4H-silicon carbide (P6₃mc, No. 186), Al-Cl pair (Al_Si–Cl_C), 4H polytype, charge -2, on the C site with 4 Si at 1.88 to 1.90 Å and the Si site with 4 C at 1.88 to 1.89 Å
functional: r²SCAN
remark: such values missed their lab check; the frozen core may make Si's shifts 10 to 20% too large
initial-state shift in Si 2p core-electron binding energy (ΔCEBE) from its perfect-crystal value, for a single atom 2.7 Å from the defect center: 0.34 eV
Si 2p binding energy shift from the defect-free crystal in the initial-state approximation, for one atom 3.1 Å from the defect centre (lower value of 2 site types at this distance): -1.31 eV
initial-state chemical shift of the silicon 2p binding energy, referenced to the perfect lattice, for the atom with the higher value of 2 distinct kinds lying 3.1 Å from the centre of the defect: -1.17 eV
Si 2p ΔBE (initial state, defective minus perfect crystal, 3-atom average at 3.2 Å from the defect center): -0.68 eV
Si 2p ΔBE (initial state, defective minus perfect crystal, 3-atom average at 3.8 Å from the defect center): -0.52 eV

gaseous Sb(vinyl)Cl2, name: dichloro(vinyl)antimony
functional: binary-encounter-Bethe (BEB) theory on G0W0 levels//ωB97X-D3(BJ)
remark: not checked against measurements
electron ionization (EI) cross-section peak energy: 66 eV

F-covered Ge(001)-2×1, reaction H2(g) + F* → H* + HF(g) (exchange with a surface group; the two bonds swap partners) at a surface Ge atom, 2.56 nm² cell
functional: RPBE//r2SCAN+rVV10
remark: not checked against measurements
energy of adsorption before reaction, with negative values for bound states: 0.10 eV
reaction energy after desorption of the gaseous product, relative to the separated reactants: 0.09 eV
reaction energy to the adsorbed product state, referenced to the separated reactants, before desorption: -0.05 eV
E_des of the gaseous product: 0.14 eV

monoclinic zirconia, Hf-Y pair (Hf_Zr–Y_Zr), charge +1, spin 1, about C1 symmetry, nucleus: O with 3 Zr at 2.07 to 2.17 Å, 2.67 Å from the atom with the most spin
functional: HSE06
oxygen-17 hyperfine interaction tensor eigenvalue closest to zero: 0.21 MHz
principal component of A(¹⁷O) with the second-largest magnitude: 0.30 MHz
¹⁷O A-tensor eigenvalue of largest magnitude: -15.0 MHz
core-polarization contribution to the ¹⁷O isotropic hyperfine coupling constant: 4.26 MHz

a single Ag adatom on bare RuAl(110)
functional: r2SCAN+rVV10
remark: this method missed its lab check on barriers; the program warned about an electronic state; the slab's magnetism may be an artefact
hopping barrier along the easiest diffusion direction: 0.224 eV

WSe2, recoiling Se atom, 2H polytype, bonded to 3 W, 150-atom cell at 0 K, at r2SCAN+rVV10's lattice, kicked along [-1 0.04 0.96 0.42], 4° from pointing at a bonded neighbour, on a line that passes 0.2 Å from the W atom 2.5 Å ahead, one trajectory after a recoil of 35.7 eV
functional: HSE06 on r2SCAN geometries
remark: not checked against measurements
highest potential energy of any trajectory frame, referenced to the ideal crystal: 28.36 eV

β-Si₃N₄(0001) with respective NH₂ and NH surface densities of 6.0 and 6.0 nm⁻², reaction N-H* + ZnMe2 → N-ZnMe* + CH4 (first ligand exchange), 1.50 nm² cell
functional: HSE06-D3(BJ)//r2SCAN+rVV10
vacuum-referenced LUMO level of the slab after the step and desorption of any gaseous product: -0.85 eV

Hf₀.₅Zr₀.₅O₂:Ga,Sc (P21/c monoclinic), Ga on 3.12% and Sc on 3.12% of cation sites, compensating vacancies on 1.56% of O sites, stress-free, one quasi-random Hf15Zr15GaScO63 cell
functional: HSE06
remark: not checked against measurements
smallest pseudocubic lattice constant: 5.140 Å
intermediate pseudo-cubic cell parameter: 5.175 Å
longest pseudocubic lattice parameter: 5.297 Å